antimony tritelluride (P-3m1), two-dimensional crystal, 2-layer; HISS; EA: 4.2 eV
gallium orthovanadate (110) surface (Cmcm), d<sub>slab</sub> = 13.8 Å; SOGGA; EA: 3.7 eV
cobalt phosphosulphide (100) surface (P2<sub>1</sub>/c), d<sub>slab</sub> = 10.7 Å; hybrid DFT (HSE06); EA: 4.3 eV
Al4CO4 (Cmc21), (110) surface, 9.6 Å film; DFT-PBEsol; EA: 4.1 eV
PbBiO<sub>2</sub>F (010) surface (P2<sub>1</sub>/m), d<sub>slab</sub> = 7.7 Å; DFT (r2SCAN); EA: 1.9 eV
CaTi<sub>2</sub>WO<sub>8</sub> (100) surface (C2/m), d<sub>slab</sub> = 10.5 Å; DFT (r2SCAN); EA: 4.9 eV
indium(II) iodide, slab model of the (001) surface, roughly 11 Å in thickness, outermost I sites occupied by Br; DFT (LDA); EA: 4.3 eV
In<sub>2</sub>Ga<sub>3</sub>AsSb<sub>4</sub> (100) surface (Imm2), d<sub>slab</sub> = 8.7 Å; DFT (r2SCAN); EA: 3.9 eV